DFT results

monoclinic Mg₂BeTe₂Se (Cm) by PET-MAD-S 1.6 (machine-learned potential) → lowest q = 0 optical phonon frequency ν_opt (minus sign if imaginary) 38.08 1/cm
Cu3PSe4 (I-42m) by vdW-DF3-opt1 → lowest q = 0 optical phonon frequency ν_opt (minus sign if imaginary) 49.39 1/cm
Cu4RuAl5 (P4/mmm) by PBEsol → lowest q = 0 optical phonon frequency ν_opt (minus sign if imaginary) 81.04 1/cm
BeRuSi (I4mm) by PBEsol → lowest q = 0 optical phonon frequency ν_opt (minus sign if imaginary) 289.6 1/cm
tetragonal intermetallic Ru₃Rh₂NiAl₂ (P4/mmm) by PET-OMat-S (machine-learned potential) → lowest q = 0 optical phonon frequency ν_opt (minus sign if imaginary) 85.58 1/cm
cubic potassium barium phosphide (KBaP) (F4̄3m) by SOGGA → lowest q = 0 optical phonon frequency ν_opt (minus sign if imaginary) 116.9 1/cm, n_e − n_o 0.000
tetragonal intermetallic BaZnCd₆ (P4/mmm) by PET-MAD-S 1.6 (machine-learned potential) → lowest q = 0 optical phonon frequency ν_opt (minus sign if imaginary) 39.38 1/cm
cubic LiCs₂NF₆ (Fm3̄m), P = 9 GPa by r2SCAN → lowest q = 0 optical phonon frequency ν_opt (minus sign if imaginary) -340.5 1/cm
orthorhombic intermetallic Zr₄Co (Ibam) by MACE-MPA-0 (machine-learned potential) → lowest q = 0 optical phonon frequency ν_opt (minus sign if imaginary) 31.41 1/cm
triclinic C₁₂H₁₄N₄O₆Zn (P1̄), P = 2 GPa by PET-OMAD-S+D3(BJ) (machine-learned potential) → lowest q = 0 optical phonon frequency ν_opt (minus sign if imaginary) 45.49 1/cm
HfScAl (P63/mmc) by PBEsol → lowest q = 0 optical phonon frequency ν_opt (minus sign if imaginary) 59.71 1/cm
monoclinic CaPb₂B₂Se₆ (C2/m) by PET-OMat-S (machine-learned potential) → lowest q = 0 optical phonon frequency ν_opt (minus sign if imaginary) -54.67 1/cm
hexagonal Sb₃S₄ (P6₃/m) by PET-OMAD-S (machine-learned potential) → lowest q = 0 optical phonon frequency ν_opt (minus sign if imaginary) 52.87 1/cm
gamma-titanium aluminide, ε_[110] = +2.25%, uniaxial by r2SCAN → lowest q = 0 optical phonon frequency ν_opt (minus sign if imaginary) 269.1 1/cm
cubic intermetallic MnCo₂Zn (Fm3̄m) by PBEsol → lowest q = 0 optical phonon frequency ν_opt (minus sign if imaginary) 228.3 1/cm
monoclinic nickel thallium selenide (NiTlSe) (C2/m) by PET-OMat-S (machine-learned potential) → lowest q = 0 optical phonon frequency ν_opt (minus sign if imaginary) 44.68 1/cm
Cs2SrClI3 (Immm) by PBEsol → lowest q = 0 optical phonon frequency ν_opt (minus sign if imaginary) -30.51 1/cm
monoclinic chromium hafnium niobium nitride (CrHf₂NbN₄) (C2/m) by MACE-MPA-0 (machine-learned potential) → lowest q = 0 optical phonon frequency ν_opt (minus sign if imaginary) 79.28 1/cm
rhombohedral rubidium potassium cadmium phosphide (Rb₂K₂CdP₂) (R3̄m) by PBEsol → lowest q = 0 optical phonon frequency ν_opt (minus sign if imaginary) 43.43 1/cm
orthorhombic mercury(II) bromide (HgBr₂) (Cmc2₁), P = 1.5 GPa by rev-vdW-DF2 → lowest q = 0 optical phonon frequency ν_opt (minus sign if imaginary) 18.53 1/cm
cubic potassium palladium hydride (K₂PdH₆) (Fm3̄m) by PBEsol → lowest q = 0 optical phonon frequency ν_opt (minus sign if imaginary) 114.7 1/cm, relative permittivity ε_r (electronic contribution, averaged over directions) 2.947, n_∞ (orientational average) 1.717, n_e − n_o 0.000
cubic intermetallic Pt₇Ag (Fm3̄m) by PET-OMat-S (machine-learned potential) → lowest q = 0 optical phonon frequency ν_opt (minus sign if imaginary) 80.36 1/cm
tetragonal intermetallic TaMoCo (I4mm) by HSE06 (remark: doubtful) → lowest q = 0 optical phonon frequency ν_opt (minus sign if imaginary) 121.9 1/cm
Bi2RuFeO6 (Cm) by MACE-MPA-0 (machine-learned potential) → lowest q = 0 optical phonon frequency ν_opt (minus sign if imaginary) -41.62 1/cm